At the r²SCAN0 level, FeCoNiO4 in Imma shows an electronic band gap at the r2SCAN0 level of 2.83 eV.